Simulation summary

r²SCAN gives Y2AsS [R-3m] a theoretical density of 5.16 g/cc, an energy relative to competing phases of 3 meV/atom and a DOS at the Fermi level of 0.30 per eV per atom. PBEsol gives In2PtPd [Fm-3m] a theoretical density of 12.77 g/cc and a DOS at the Fermi level of 0.35 per eV per atom. vdW-DF-cx predicts that SnTe [Pnma] has a theoretical density of 6.66 g/cc, an energy relative to competing phases of 21 meV/atom and a DOS at the Fermi level of 0.03 per eV per atom. Experiment gives SnTe (cubic, Fm-3m) a density of 6.45 g/cm³. r²SCAN+rVV10 predicts that rock-salt YP [Fm-3m] has a theoretical density of 4.38 g/cc, an energy relative to competing phases of -271 meV/atom, a cohesive energy (E_coh) of 5.83 eV/atom and a DOS at the Fermi level of 0.08 per eV per atom. Measurements on it find a density of 4.388 g/cm³ (X-ray) and a cohesive energy of 1051 kJ/mol (heats of formation). r²SCAN+rVV10 gives NaCaBiSe3 [C2/m] a theoretical density of 5.38 g/cc, an energy relative to competing phases of 12 meV/atom and a cohesive energy (E_coh) of 3.67 eV/atom. PBEsol predicts that Al2Mg [I4/mmm] has a theoretical density of 2.40 g/cc and a DOS at the Fermi level of 0.42 per eV per atom. r²SCAN+rVV10 gives double perovskite YBa2SbO6 a theoretical density of 6.50 g/cc, an energy relative to competing phases of -122 meV/atom and a cohesive energy (E_coh) of 5.90 eV/atom. r²SCAN+rVV10 gives Mg(ClO2)2 [P21/m] a theoretical density of 2.56 g/cc and a cohesive energy (E_coh) of 3.00 eV/atom. PBEsol gives CaNaP [Pnma] a theoretical density of 2.16 g/cc. r²SCAN gives IrCoYB2 [I-4m2] a theoretical density of 9.26 g/cc, a cohesive energy (E_coh) of 6.32 eV/atom and a DOS at the Fermi level of 0.291 per eV per atom. r²SCAN predicts that Al2ZnIrRh2 [P-3m1] has a theoretical density of 10.79 g/cc, an energy relative to competing phases of 1 meV/atom, a cohesive energy (E_coh) of 5.37 eV/atom and a DOS at the Fermi level of 0.18 per eV per atom. r²SCAN predicts that Ga2SrS4 [I-4] has a theoretical density of 3.44 g/cc and an energy relative to competing phases of 57 meV/atom. r²SCAN+rVV10 gives ordered Cs2TeSe1.5S0.5 [Pc] a theoretical density of 4.64 g/cc, an energy relative to competing phases of 2 meV/atom and a cohesive energy (E_coh) of 2.97 eV/atom. r²SCAN+rVV10 predicts that BaPd2Bi2 [P4/nmm] has a theoretical density of 9.79 g/cc, an energy relative to competing phases of -52 meV/atom, a cohesive energy (E_coh) of 3.94 eV/atom and a DOS at the Fermi level of 0.53 per eV per atom. r²SCAN gives K4GeO4 [I-42m] a theoretical density of 2.24 g/cc, an energy relative to competing phases of 99 meV/atom and a cohesive energy (E_coh) of 3.79 eV/atom. r²SCAN+rVV10 gives Ti4PbCa3O12 [Pm] a theoretical density of 5.18 g/cc, an energy relative to competing phases of 17 meV/atom and a cohesive energy (E_coh) of 6.45 eV/atom.